Cu<sub>3</sub>HfO<sub>5</sub> (No. 4); r2SCAN; magnetic moment 0.00 μ_B/atom
TiMo<sub>6</sub>Co (No. 166); r2SCAN; shear modulus μ 110 GPa; Young's modulus 287 GPa
Ni2MoO5 (P-1); r²SCAN+U; largest atom-resolved magnetic moment 1.67 Bohr magnetons; saturation magnetization 0.00 T; E(lowest non-FM order) − E(FM) -6 meV per magnetic atom
NiGaSbS4 (P3m1); r²SCAN+rVV10; calculated band gap E<sub>g</sub> 0.79 eV
antiperovskite Er3InC (Pm-3m); r2SCAN; shear modulus μ 75.7 GPa; Young's modulus 177 GPa
Ag4PtSe3 (P-1); r²SCAN+rVV10; ΔE<sub>f</sub> -0.17 eV/atom
SrScIO<sub>6</sub> (No. 149); diffusion Monte Carlo on cohesion (with LDA's fixed nodes, against r²SCAN); DMC correction to the cohesive energy -0.16 eV/atom
Mo2O5 (Cccm); r²SCAN+U; incompressibility 39 GPa
Bi<sub>2</sub>O<sub>3</sub> (No. 87), no spin; r2SCAN; ΔE<sub>f</sub> -1.08 eV/atom [observed: Bi2O3 (P21/c): formation enthalpy -137.8 kcal/mol]
NaCaMgAlSi<sub>4</sub>O<sub>12</sub> (No. 5), (100) surface plane; r2SCAN; surface energy 1.88 J/m2
monoclinic CoGaSb2 (P21, monoclinic); r²SCAN+rVV10; magnetic moment 0.00 μ_B/atom
Cu2Sb-type MnAlGe (No. 129), (001) surface plane; r2SCAN; workfunction 4.65 eV
ZrGaSi2 (Cmcm); r2SCAN; ΔE<sub>f</sub> -0.42 eV/atom
SrZnS<sub>2</sub> (No. 62); HSE06; calculated band gap E<sub>g</sub> 3.44 eV
La<sub>2</sub>WO<sub>5</sub> (No. 47); r2SCAN (remark: without spin-orbit coupling); calculated band gap E<sub>g</sub> 0.07 eV
Pb<sub>2</sub>Cu<sub>2</sub>O<sub>7</sub> (No. 227); r²SCAN+U, by a search for non-collinear orders; net magnetisation with non-collinear spins allowed 0.00 μB per formula unit
Mn4SiSe2 (I4/mmm); r2SCAN; incompressibility 22 GPa
LiGaBr<sub>4</sub> (No. 14), (010) surface plane; r²SCAN+rVV10; surface energy 0.13 J/m2
LaBiOSeS (No. 129); HSE06 with spin-orbit coupling; ΔE<sub>g</sub> (smallest vertical gap minus band gap, HSE06 with SOC) 0.00 eV; HSE06 energy gap without minus with spin-orbit interaction 0.64 eV
GeTaSe<sub>4</sub> (No. 13); r²SCAN+rVV10; largest atom-resolved magnetic moment 0.39 Bohr magnetons; saturation magnetization 0.00 T; absolute value of the spin polarization at E<sub>F</sub> 5 %
Sn<sub>2</sub>Sb<sub>2</sub>Te<sub>5</sub> (No. 164); r²SCAN+rVV10; incompressibility 36 GPa
InSi<sub>6</sub> (No. 164); r2SCAN; magnetic moment 0.00 μ_B/atom
NaTiHg (No. 129); r2SCAN; largest atom-resolved magnetic moment 1.29 Bohr magnetons; saturation magnetization 0.00 T; absolute value of the spin polarization at E<sub>F</sub> 0.00 %; E(lowest non-FM order) − E(FM) -6 meV per magnetic atom
TmCrGe (No. 187); r2SCAN; average volume per atom 20.1 Å³/atom
rock salt SnSb (No. 225); the RPA on a second structure type (on r²SCAN's orbitals); ΔE<sub>RPA</sub> (zinc blende − this structure) 321 meV atom⁻¹; magnitude of the RPA total-energy difference relative to the zincblende (B3) phase 321 meV atom⁻¹
Mg<sub>2</sub>FeOsO<sub>6</sub> (No. 146); r²SCAN+U; density ρ 6.28 g/cm³; formation energy with respect to competing phases 17 meV atom⁻¹
ScTh<sub>2</sub>N<sub>3</sub>Se (No. 160); r2SCAN; ΔE<sub>f</sub> -1.89 eV/atom
LiNbFeGa (No. 216), double counting: fixed, bands: r2scan, kelvin: 600; r²SCAN+DMFT at 600 K with a fixed double counting, paramagnetic; energy gap from paramagnetic DMFT 0.0 eV; maximum single-axis long-lived local moment of the paramagnetic phase from DMFT 0.81 Bohr magnetons; largest instantaneous local magnetic moment along one axis from DMFT 1.86 Bohr magnetons
P<sub>3</sub>NO<sub>9</sub> (No. 9); G0W0@r²SCAN; lowest direct QP gap from one-shot GW starting from r2SCAN 5.69 eV; energy difference between the lowest direct and fundamental quasiparticle gaps (G₀W₀, r²SCAN starting point) 0.19 eV
TiFe<sub>2</sub>Zn (No. 225), j: 1.0, double counting: fixed, bands: r2scan, kelvin: 600; r²SCAN+DMFT at 600 K with J = 1 eV and a fixed double counting, paramagnetic; energy gap from paramagnetic DMFT 0.0 eV; maximum single-axis long-lived local moment of the paramagnetic phase from DMFT 0.99 Bohr magnetons; largest instantaneous local magnetic moment along one axis from DMFT 2.01 Bohr magnetons
Ti<sub>2</sub>VO<sub>6</sub> (No. 46); r²SCAN+U; largest atom-resolved magnetic moment 0.76 Bohr magnetons; saturation magnetization 0.11 T; E(lowest non-FM order) − E(FM) 1 meV per magnetic atom
BaMg<sub>2</sub>Fe<sub>2</sub>Cu<sub>2</sub>P<sub>4</sub> (No. 107); r2SCAN; ΔE<sub>f</sub> -0.60 eV/atom